{"compound": "Pd4Au2Cu5", "space_group": "C2/m", "system": "(001) face, thickness t = 11.6 Å", "method": "EAM (force field)", "surface energy [J/m²]": 1.72}
{"compound": "Y2CrMoCSi2", "space_group": "Cm", "system": "(010) surface, 5.6 Å film", "method": "GGA-PBEsol", "work function [eV]": 3.83}
{"compound": "ScNbPd14", "space_group": "P4/mmm", "system": "neutral Pd vacancy (site 1 of 5), 32-atom cell, from the pure elements", "method": "GGA-PBEsol", "formation energy [eV]": 1.59}
{"compound": "Cu2GeSe3", "space_group": "Cmc21", "system": "(100) face, thickness t = 11.7 Å", "method": "HSE", "electron affinity [eV]": 4.01}
{"compound": "Co2Ge3O8", "space_group": "C2/m", "system": "(100) face, thickness t = 14.3 Å", "method": "HSE12s", "largest spin moment on one atom [μB]": 2.712}
{"compound": "ordered Ga0.75Al0.25As0.5Sb0.5", "space_group": "Amm2", "system": "germanium atom occupying an arsenic lattice site (Ge_As) (next to 2 Al and 2 Ga), Ge doping level: 12.5%", "method": "r2SCAN+D3(BJ)-ATM", "computed widest gap near the Fermi level [eV]": 0.339, "computed gap between filled and empty levels [eV]": 0.000}
{"compound": "ZrSe", "space_group": "Cmcm", "method": "optB86b-vdW", "formation energy [eV per atom]": -1.37}
{"compound": "Ru5Co2", "space_group": "R-3m", "method": "GGA-PBEsol", "volume [Å³ per atom]": 12.7}
{"compound": "ZrTi2Al5", "space_group": "I4/mmm", "system": "Ge substituting for Al (next to 8 Al and 4 Zr), 1 in 25", "method": "GGA-PBEsol", "density of states within about 0.4 eV of the Fermi level [states/eV per atom]": 0.527}
{"compound": "anatase (TiO2)", "system": "hydrogen atom occupying an oxygen lattice site (H_O), substituted fraction x = 1/20", "method": "r²SCAN", "lattice constant a [Å]": 3.793, "lattice constant c [Å]": 9.513, "mean distance from the doped site to its 3 nearest neighbours [Å]": 2.046, "change in volume per atom [%]": 0.077}
{"compound": "ordered Hg0.5Zn0.5Se", "space_group": "Cm", "system": "(010) face, thickness t = 6.2 Å", "method": "SG4", "remark": "doubtful: it includes the strain energy of another functional's geometry", "surface energy [J/m²]": 0.26}
{"compound": "SrMgPdGe2", "space_group": "I-4m2", "system": "(100) face, thickness t = 6.4 Å", "method": "HSE", "work function [eV]": 3.62}